Calculated properties

According to scalar-relativistic r2SCAN, the isolated neutral He–Mg diatomic system (lowest state found, impact parameter b = 0, vs. E_cm) (remark: not checked against measurements) has a classical turning point at 1000 eV of 0.1528 Å and a classical turning point at 3000 eV of 0.0742 Å.
At the scalar-relativistic r2SCAN level, the isolated neutral H–V diatomic system (lowest state found, impact parameter b = 0, vs. E_cm) (remark: not checked against measurements; r2SCAN's free V atom has a configuration that isn't the lowest in CCSD(T)) shows a classical turning point at 1 eV of 1.112 Å, a classical turning point at 3 eV of 1.024 Å, a classical turning point at 10 eV of 0.847 Å, a classical turning point at 30 eV of 0.641 Å and a classical turning point at 100 eV of 0.4355 Å.
At the scalar-relativistic r2SCAN level, an isolated pair of neutral Mg and La atoms (lowest electronic state found, head-on collision, by centre-of-mass energy) (remark: not checked against measurements; r2SCAN's free La atom has a configuration that isn't the lowest in CCSD(T)) shows a classical turning point at 1 eV of 2.359 Å, a classical turning point at 3 eV of 2.105 Å, a classical turning point at 10 eV of 1.744 Å, a classical turning point at 30 eV of 1.423 Å and a classical turning point at 100 eV of 1.053 Å.
According to scalar-relativistic Hartree-Fock, the isolated neutral F–S diatomic system (lowest state found, impact parameter b = 0, vs. E_cm) (remark: not checked against measurements) has a classical turning point at 1000 eV of 0.3435 Å and a classical turning point at 3000 eV of 0.2105 Å.
At the scalar-relativistic MP2 level, the isolated neutral Kr–Os diatomic system (lowest state found, impact parameter b = 0, vs. E_cm) (remark: not checked against measurements; lacks spin-orbit coupling, which matters here; less sure, as one determinant describes the pair poorly) shows a classical turning point at 3 eV of 2.052 Å.
According to scalar-relativistic r2SCAN, the isolated neutral Hf–Os diatomic system (lowest state found, impact parameter b = 0, vs. E_cm) (remark: not checked against measurements; lacks spin-orbit coupling, which matters here) has a classical turning point at 1 eV of 1.674 Å, a classical turning point at 3 eV of 1.636 Å, a classical turning point at 10 eV of 1.540 Å, a classical turning point at 30 eV of 1.393 Å and a classical turning point at 100 eV of 1.184 Å.
According to scalar-relativistic Hartree-Fock, the isolated neutral Rh–Re diatomic system (lowest state found, impact parameter b = 0, vs. E_cm) (remark: not checked against measurements) has a classical turning point at 300 eV of 0.953 Å, a classical turning point at 1000 eV of 0.726 Å and a classical turning point at 3000 eV of 0.534 Å.
At the scalar-relativistic LDA level, the isolated neutral K–Ag diatomic system (lowest state found, impact parameter b = 0, vs. E_cm) (remark: not checked against measurements) shows a classical turning point at 1000 eV of 0.584 Å and a classical turning point at 3000 eV of 0.3973 Å.
At the scalar-relativistic r2SCAN level, an isolated pair of neutral C and Cl atoms (lowest electronic state found, head-on collision, by centre-of-mass energy) (remark: not checked against measurements) shows a classical turning point at 1000 eV of 0.3079 Å and a classical turning point at 3000 eV of 0.1785 Å.
At the scalar-relativistic LDA level, the isolated neutral Cr–Re diatomic system (lowest state found, impact parameter b = 0, vs. E_cm) (remark: not checked against measurements) shows a classical turning point at 300 eV of 0.837 Å, a classical turning point at 1000 eV of 0.632 Å and a classical turning point at 3000 eV of 0.456 Å.
At the scalar-relativistic LDA level, the isolated neutral Pd–Lu diatomic system (lowest state found, impact parameter b = 0, vs. E_cm) (remark: not checked against measurements) shows a classical turning point at 1000 eV of 0.712 Å and a classical turning point at 3000 eV of 0.527 Å.
At the scalar-relativistic MP2 level, the isolated neutral Ne–Pb diatomic system (lowest state found, impact parameter b = 0, vs. E_cm) (remark: not checked against measurements; lacks spin-orbit coupling, which matters here) shows a classical turning point at 1 eV of 2.111 Å, a classical turning point at 3 eV of 1.841 Å, a classical turning point at 10 eV of 1.548 Å, a classical turning point at 30 eV of 1.291 Å and a classical turning point at 100 eV of 1.020 Å.